Crystal	Symmetry	System	Method	Remark	Result
wurtzite AlN	P63mc	Be on Al's site, charge 0, spin 1/2, about C3v symmetry, nucleus: N with 3 Al at 1.88 to 1.89 Å, with the most spin	HSE06	-	principal component of A(¹⁴N) with the smallest absolute value -12.8 MHz; ¹⁴N principal hyperfine coupling constant (middle by magnitude) -12.8 MHz; ¹⁴N HFC tensor principal value of greatest magnitude 93.5 MHz; core spin-polarisation contribution to the ¹⁴N Fermi contact term -35.2 MHz
gas-phase dissociative ionization e⁻ + Ti(OMe)4(AsH3) → Ti(OMe)3(AsH3)⁺ + OCH3 + 2 e⁻	-	-	r²SCAN-D4//ωB97X-D3(BJ)	not checked against measurements	thermodynamic threshold energy at 0 K 9.16 eV
gaseous GaCl2(NiPr2)	-	name: dichloro(diisopropylamido)gallium	ωB97M-V//ωB97X-D3(BJ)	the ion is at best metastable	ΔE_relax (cation, neutral geometry → cation geometry) -0.52 eV
(2×1) Si(100) with Br on every dimer atom, one each, after 6.8 nm⁻² of the Br is displaced by F	-	1.18 nm^2 surface supercell	HSE06//r²SCAN+rVV10	r2SCAN+rVV10 missed its lab check on level shifts	modification-induced vacuum level shift, measured against the potential deep inside the slab 0.82 eV
TiB2	P6/mmm	vacancy-mediated migration of Be, Ti sublattice, paired with V_Ti, rich limits at the elemental references or the onset of spontaneous vacancy formation, other compounds not considered	optB86b-vdW on r²SCAN geometries	the same calculation in r2SCAN missed its lab check; may not be converged with the cell's size; diffusion in real samples may be far faster	activation energy of diffusion with equilibrium vacancies, Ti-rich 10.00 eV; activation energy of diffusion with equilibrium vacancies, B-rich 6.71 eV
bare, unpassivated (001) surface of the monoclinic polymorph of HfO2	-	surface Hf atom (bonded to 5 O, and to O of the adsorbate; 0.8 Å below the adsorbate-free surface's top heavy atom) beside intact adsorbed N2O, adsorbate coverage of 0.95 per nm²	HSE06 ΔSCF on r²SCAN+rVV10 geometries	its lab check passed, but had no case like this; the surface is metastable, as it has a lower form; less sure for a transition metal in a compound	ΔBE(Hf 4f7/2) vs. the substrate peak 0.08 eV
elementary step SiH2I2* → SiH2I* + I* on the Si-terminated (10-12) surface of NbSi2 at a preadsorbed Si coverage of 13.7 nm⁻²	-	cell cross-section 1.53 nm^2	rev-vdW-DF2	this method missed its lab check on clean surfaces' barriers; the layer has a lower arrangement that the search missed	activation energy from the adsorbed reactant 0.20 eV; apparent activation barrier, referenced to the gas-phase reactant -0.46 eV
Ru	P6_3/mmc	(11-20) biaxial tension, equal in-plane strains, zero out-of-plane normal stress	RPBE	not checked against measurements; in r2SCAN an instability sets in before the peak	ideal biaxial tensile strength σ_id (first peak in true stress) 41.9 GPa; in-plane equibiaxial strain ΔL/L_0 at the stress peak 14 %
polar Pca2₁ phase of HfO2 with 6.25 cat.% Sc and compensating vacancies on 1.56% of O sites	-	(001) epitaxial film, biaxial strain of -1%, alloy modelled by one Hf30Sc2O63 SQS, spatially uniform switching via a tetragonal structure	r2SCAN	not checked against measurements	reaction energy of polarization switching, E_final − E_initial, without dopant rearrangement 6.1 meV per formula unit; ferroelectric polarization P_s along c, half of the total reversal 2P_s 51.7 μC/cm2
Mo	Im-3m	substitutional-interstitial Ag-O pair (Ag on the Mo site), 2.61 Å pair in a 108-site cell, 2 host atoms common to both first shells, O–Mo coordination number 5	PBEsol on rescaled r²SCAN geometries	not checked against measurements; the interaction reaches far, so further shells and periodic images may matter	E_b (positive if bound) 0.589 eV
ordered Hf0.5Zr0.5O2	Pc	Ag at the Hf position, polar orthorhombic phase, Hf and Zr in alternate (001) planes, charge +1, spin 1, about C1 symmetry, nucleus: O with 2 Hf at 2.13 to 2.30 Å, 2 Zr at 2.15 to 2.30 Å and 1 O at 2.35 Å, 2.35 Å from the atom with the most spin	HSE06	a lower, rearranged state exists	p-projected spin magnetization within the atom's PAW sphere 0.115 electrons
Ge–Ge bond rupture on NH2O⁻ attack in aqueous medium (germanium represented by the cluster GeH2(OH)–GeH3)	-	with 3 extra explicit water molecules and 1 M etchant, via an associative route	r²SCAN-D4/SMD//B3LYP-D4	this method missed its lab check; the change with temperature is unreliable; ωB97M-V's barriers for Ge and SiGe are far above those from measured etch rates	log10 of the Eyring rate constant per bond (s⁻¹) at 80 °C and 1 M etchant 1.8
perovskite BaTiO3 with 6 La for Ba and 6 Al for Ti in 8 formula units	-	one quasi-random cell, stress-free, space group Ama2, pseudocubic axes a ≤ b ≤ c	PBEsol on r²SCAN+rVV10 geometries	not checked against measurements	site-averaged aa component of the Ba Born effective charge tensor 2.77 e; average Ba Born charge Z* parallel to b 3.04 e; Born effective charge along c averaged over all Ba ions 3.04 e; site-averaged aa component of the La Born effective charge tensor 4.44 e; average La Born charge Z* parallel to b 4.35 e; Born effective charge along c averaged over all La ions 4.35 e
cubic GaAs	-	antisite Ga on the As sublattice paired with a missing As atom, charge 0, spin 1/2, about C1 symmetry, nucleus: As with 4 Ga at 2.45 to 2.47 Å, 4.21 Å from the atom with the most spin	HSE06	the sign means little, as η is near 1	C_Q(⁷⁵As) 14.5 MHz; η 0.92
gas-phase silylation Ir(cod)Cp + SiH4 → Ir(SiH3)(cod) + CpH	-	cod: 1,5-cyclooctadiene	ωB97M-V//ωB97X-D3(BJ)	not checked against measurements; a lower saddle may exist	relative enthalpy ΔH of the singlet TS in step 1 of 2 at 298 K (separated reactants as zero) 104.2 kJ mol⁻¹
α-AlF3(01-12) at its sixfold-coordinated site	-	top Al atom (originally bonded to 6 F) carrying 2 Br (the surface has 2 F fewer), 1.92 nm^2 surface supercell	r²SCAN+rVV10	a state may be metastable	Bader charge q of the aluminum atom 2.59 e; total Bader charge on the ligands -1.50 e; outward atomic displacement of Al -0.07 angstrom; shortest bond length between the Al atom and the surface 1.78 angstrom; number of bonds still linking the Al atom to the surface 4
C-substituted cubic BN (F-43m) ([C] = 5.3×10²¹ cm⁻³, 6.25% of N sites)	-	periodically repeated neutral dopants, lattice constants fixed at the undoped r2SCAN values, no SOC	LAK on r²SCAN geometries	not checked against measurements	number of free holes per dopant atom 1
bare rutile SnO2(110)	-	ordered monolayer of the amine C12H27N (R-NH2 → RNH2*, R = dodecyl)	r²SCAN+rVV10 on rev-vdW-DF2 geometries	not checked against measurements; sensitive to the slab's thickness; a small difference, which magnifies errors; at one density or more, not every molecule is bonded to the surface	reaction energy ΔE_r per molecule inserted into the monolayer (from 3.11 to 4.66 molecules/nm², negative if downhill) -1.3 eV
otherwise uncovered (110) surface of InAs	-	reaction C2H5* + H* → C2H6(g) (recombinative desorption) at two bonded surface atoms (In-C2H5 and As-H), periodic surface cell, 1.57 nm²	rev-vdW-DF2//r²SCAN+rVV10	r2SCAN+rVV10 missed its lab check on barriers	forward reaction barrier, E_a,fwd 1.35 eV; reverse activation energy from the adsorbed products 2.12 eV
a-In-Ga-O (cation ratio In:Ga = 2:1)	-	O atom (neighbours Ga at 1.85 Å (which has 4 O), In at 2.22 Å (6 O), In at 2.33 Å (6 O), In at 2.38 Å (6 O)), quenched, defect-free, sample ID 7, 1 eV broadening applied, energy calibrant: measured ZnO peak	r²SCAN with a full core hole	not checked against measurements; a learned potential made the glass	O K-edge XANES peak height (absolute cross section, peak 1 of 2) 1.37 Mb; σ_abs at O K-edge peak 2 of 2 0.73 Mb
monoclinic Ga2O3	-	Ca at the Ga position paired with H in an interstitial position, q = +1, S = 1/2, 6-fold coordinated Ga site with a mean O–Ga distance of 2.00 Å, approximate C1 symmetry	PBEsol on HSE06 geometries	-	integrated spin density summed over all Ca sites 0.00 electrons; integrated spin density summed over all Ga sites -0.01 electrons; integrated spin density summed over all H sites 0.00 electrons; integrated spin density summed over all O sites 1.01 electrons
second intermediate in the aqueous cleavage of the Si-N bond of Si(OH)3-NHSi(OH)3 (a cluster model of silicon nitride) by HO2⁻ (keeping its O-O bond)	-	3 further explicit waters, etchant at 1 mol/L, associative path; at this point: adduct	B3LYP-D4/C-PCM	-	silicon–nitrogen separation along the bond to the leaving group 2.009 angstrom
cubic diamond (C)	-	Be on a lattice site paired with Sn on a lattice site, charge -1, spin 1/2, about C3v symmetry, nucleus: C with 3 C at 1.50 to 1.51 Å and 1 Sn at 1.93 Å, 3.3 Å from the atom with the most spin, mean of 3 alike	r²SCAN on HSE06 geometries	in a test radical the isotropic part was over 25% off the all-electron value	carbon-13 contact hyperfine coupling 15.6 MHz; axial component b of the carbon-13 hyperfine tensor (A∥ = a + 2b) 2.84 MHz
a-InGaZnO (In:Ga:Zn = 1:4:1)	-	O atom (bonded to 1 In and 2 Ga at 1.82 to 2.10 Å), sample 6, generated by quenching, no defect introduced	r²SCAN with semicore states	such values missed their lab check; a learned potential made the glass	¹⁷O C_Q 5.64 MHz
InGaZnO4 (space group R3m) with 1.56% Br substitution on the O sublattice (7.7×10²⁰ cm⁻³)	-	separate Ga and Zn layers, neutral dopants (periodic supercell), site neighbored by 1 Ga and 3 Zn, pristine r2SCAN lattice, spin-orbit coupling excluded	LAK on r²SCAN geometries	not checked against measurements	electron Fermi energy referenced to the conduction band edge 0.976 eV
4-layer stack of MoSi2N4 in AbBcBbA BcCaCcB CaAbAaC BcCaCcB stacking	-	bottom-up stacking notation, uppercase anions	rev-vdW-DF2	not checked against measurements; this method probably binds layers somewhat too strongly	binding energy per interface between layers 22.92 meV Å⁻²
polar o-phase (Pca21) Hf0.5Zr0.5O2 (111) layer between two grounded Pt (111) contacts	-	6 cation planes thick, ordered alloy, fcc Pt strained to fit the film, abrupt single-domain model, polarization counted from cubic fluorite, with Nb in place of all the outermost cations and 1/2 O added for each outermost cation at its top interface, polarized toward the top interface, at the interface that the polarization points away from	r²SCAN+rVV10	not checked against measurements; an electrode reconstructed; the film became distorted at an interface	O(film)–Pt(electrode) contacts per unit interface area 6.6 per nm²; smallest interatomic separation between film-side O and electrode-side Pt 2.01 angstrom; average O(film)–Pt(electrode) contact distance 2.12 angstrom; Hf(film)–Pt(electrode) contacts per unit interface area 13.3 per nm²; smallest interatomic separation between film-side Hf and electrode-side Pt 3.05 angstrom; average Hf(film)–Pt(electrode) contact distance 3.45 angstrom
the aqueous cleavage of the Ti-N bond of TiF3-NH2 (a cluster model of the oxidised surface of a nitride of Ti) by H2O2 (keeping its O-O bond)	-	3 further explicit waters, etchant at 1 mol/L, a path on which the metal first binds the new group	LC-ωPBE-D3(BJ)/SMD//B3LYP-D4	this method missed its lab check; no saddle was found, so a constrained structure stands in for it; includes the metal's uptake of water; the metal may hold too few waters	G(TS1) − G(separated reactants) for Ti–O formation at 25 °C -72.7 kJ mol⁻¹
Si2H6 on Si-terminated NiSi2(111) with 15.6 Ni atoms per nm² preadsorbed	-	cell cross-section 1.15 nm^2	r²SCAN+rVV10//rev-vdW-DF2	the same calculation in rev-vdW-DF2 missed its lab check on clean surfaces; the surface itself rearranges; an adsorbate has partly split	chemisorption or physisorption energy (negative if bound) -3.39 eV
H2F3⁻ attack in water that cleaves the Si–O bond of Si(OH)3-OGe(OH)3 (a molecular model of SiGe oxide)	-	with 3 extra explicit water molecules and 1 M etchant, via an associative route	r²SCAN-D4/SMD//B3LYP-D4	this method missed its lab check	Gibbs free energy of activation ΔG‡ at 25 °C for the greatest climb from the reactants or any previously reached minimum 41.6 kJ mol⁻¹; log10 of the Eyring rate constant per bond (s⁻¹) at 25 °C and 1 M etchant 5.5
hydroxylated hexagonal La2O3(0001) surface at a coverage of 10.0 OH nm⁻²	-	surface O atom (bonded to H and 2 La; accepting an H bond from O; 0.2 Å above the adsorbate-free surface's top heavy atom) beside the adsorbed product of the step O-Ta(NMe2)4* + H2O → O-Ta(NMe2)3(OH)* + HNMe2 (earlier: Ta(NMe2)5 binds at O-H and loses NMe2 as HNMe2), adsorbate coverage of 0.83 per nm²	PBEsol ΔSCF on r²SCAN+rVV10 geometries	its lab check passed, but had no case like this; one of several forms of this termination; the surface is metastable, as it has a lower form; the product may have lower forms; a little less sure, as it converged slowly	O 1s BE (vs. E_vac of the adsorbate-free surface, one-point calibration to experiment) 534.48 eV
OH-terminated α-cristobalite SiO2(101) with 4.9 single Si-OH groups per nm²	-	band of the Si-O stretch of O bonded to Al and Si (mixed with the Al-O stretch of O bonded to Al and Si; one mode per cell) at the reacting site after the step O-SiMe3* + AlCl3 → O-AlCl2* + SiMe3Cl (earlier: SiMe3(NMe2) binds at O-H and loses NMe2 as HNMe2), supercell cross-section 1.6 nm²	rev-vdW-DF2	the product may have lower forms	bond length averaged over the stretching bonds 1.607 angstrom